First-principles data

crystal	symmetry	case	method	remark	result
AlInN2	Cm, monoclinic	-	PBE	-	harmonic mean of the directional hole effective masses 0.369 mₑ
GaAlN2	Cm, monoclinic	+2.4% equibiaxial strain in (001), other strain components zero	PBE	-	harmonic mean of the directional hole effective masses 0.616 mₑ; E(ε) − E(0) 16.39 meV/atom; direction-averaged in-plane stress σip (positive for tension) 9.453 GPa
MgLaYO4	I4mm	-	TPSS	doubtful	harmonic mean of the directional hole effective masses 1.667 mₑ
Sn3Ge5S4Se4	-	sheet, +1% biaxial strain in its plane	PBEsol	-	harmonic mean of the directional hole effective masses 0.226 mₑ; E(ε) − E(0) 1.289 meV/atom; mean in-plane 2D stress (positive = tensile) 1.118 N/m
cubic BaZrO3	Pm-3m	+3% biaxial strain in the (001) plane, other dimensions held	RPBE	doubtful	harmonic mean of the directional hole effective masses 1.387 mₑ
ferroelectric LiTaO3	R3c	+1% biaxial strain in the (0001) plane	PBE	doubtful	harmonic mean of the directional hole effective masses 2.090 mₑ
K2NaCl3	I4/mmm, tetragonal	-2% (001) biaxial strain	vdW-DF-cx	-	harmonic mean of the directional hole effective masses 1.753 mₑ; E(ε) − E(0) 3.883 meV/atom; direction-averaged in-plane stress σip (positive for tension) -1.154 GPa
Ga4PNSb2	I-4, tetragonal	-	PBEsol+D3(BJ)	doubtful	harmonic mean of the directional hole effective masses 0.993 mₑ
HfZrSi2O8	Amm2, orthorhombic	P = 3 GPa	PBE+D3(BJ)	-	harmonic mean of the directional hole effective masses 1.264 mₑ
GdFeO3-type barium zirconium trisulfide	-	+3% equibiaxial strain in (010), other strain components zero	PBE	doubtful	harmonic mean of the directional hole effective masses 0.390 mₑ
SiO2 (silicon(IV) oxide)	I4_1/amd, tetragonal	-	SCAN	doubtful	harmonic mean of the directional hole effective masses 2.429 mₑ
SnGeTe2	-	two-dimensional crystal, +1% equibiaxial in-plane strain	revPBE	-	harmonic mean of the directional hole effective masses 0.106 mₑ
GaAlSb2	R3m, rhombohedral	-	PBE	doubtful	harmonic mean of the directional hole effective masses 0.089 mₑ
KYTi2O6	P4/mmm, tetragonal	at the lattice parameters of KYHf2O6	r2SCAN	-	harmonic mean of the directional hole effective masses 1.527 mₑ
SnSi5C6	C2, monoclinic	-	GFN1-xTB (tight binding)	-	harmonic mean of the directional hole effective masses 0.793 mₑ; arithmetic mean of the Voigt and Reuss shear moduli 123.0 GPa; Hill Young's modulus EH 304.8 GPa; ν_VRH 0.239; Vickers hardness HV from an empirical formula 18.57 GPa
HfZrTiSiO8	I-4m2, tetragonal	+2% equibiaxial strain in (110), other strain components zero	PBE	-	harmonic mean of the directional hole effective masses 4.129 mₑ; E(ε) − E(0) 12.53 meV/atom; direction-averaged in-plane stress σip (positive for tension) 8.607 GPa
ScZnAlO4	R3m	-	vdW-DF-cx	doubtful	harmonic mean of the directional hole effective masses 1.931 mₑ
In5Al2P4As3	R3m, rhombohedral	-	r2SCAN	-	harmonic mean of the directional hole effective masses 0.186 mₑ
ZnSnO3 (zinc tin trioxide)	C2/m, monoclinic	-	PBE	doubtful	harmonic mean of the directional hole effective masses 2.882 mₑ
La2ScLuO6	P4/mmm, tetragonal	-	PBE	doubtful	harmonic mean of the directional hole effective masses 0.854 mₑ
GaAl6SbAs6	Cm, monoclinic	-	PBEsol	doubtful	harmonic mean of the directional hole effective masses 0.360 mₑ
Hf2TiGeO8	P2, monoclinic	+1.5% uniaxial strain parallel to [001]	r2SCAN	doubtful	harmonic mean of the directional hole effective masses 2.956 mₑ
K3InCl6	Fm-3m, cubic	P = 3 GPa	r2SCAN	doubtful	harmonic mean of the directional hole effective masses 1.814 mₑ
Cs2Ag2TiSe4	P4_2/mcm, tetragonal	-	r2SCAN	-	harmonic mean of the directional hole effective masses 0.521 mₑ
InAlP2	Cm, monoclinic	-	PBEsol	-	harmonic mean of the directional hole effective masses 0.271 mₑ
GaNbO4	P2/m	-	PBE+D3(BJ)	-	harmonic mean of the directional hole effective masses 1.318 mₑ
Cs2Al2Br3Cl3	Fmm2, orthorhombic	-	LDA	doubtful	harmonic mean of the directional hole effective masses 0.603 mₑ
CaVAsO6	Cm, monoclinic	+1% equibiaxial strain in (001), other strain components zero	LDA	doubtful	harmonic mean of the directional hole effective masses 6.503 mₑ
CdZn4SSe4	Imm2, orthorhombic	shear strain of +1.2% between the [001] and [100] directions	PBEsol	-	harmonic mean of the directional hole effective masses 0.236 mₑ; E(ε) − E(0) 0.365 meV/atom; shear stress τ 0.432 GPa
delafossite CuRhO2	-	+1.6% [1-100] uniaxial strain, lateral dimensions fixed	optB88-vdW	doubtful	harmonic mean of the directional hole effective masses 1.947 mₑ
schuetteite (Hg3SO6)	P3_121, trigonal	+2.4% (0001) biaxial strain	r2SCAN+D3(BJ)	doubtful	harmonic mean of the directional hole effective masses 1.845 mₑ
macedonite (lead(II) titanate)	-	-	PBE	doubtful: it relaxed to a cell whose proportions differ from the given one's by over 8%	harmonic mean of the directional hole effective masses 0.561 mₑ